formula, theory, shortest bond from adsorbate Mo to surface Si [Å], shortest bond from adsorbate Mo to surface Mo [Å], shortest bond from adsorbate I to surface Mo [Å], Mo-I bond length within the adsorbate [Å]
MoI surface species on tetragonal MoSi₂(110) with Mo and Si in the outermost layer, rev-vdW-DF2, 2.32, 2.49, 2.89, 2.82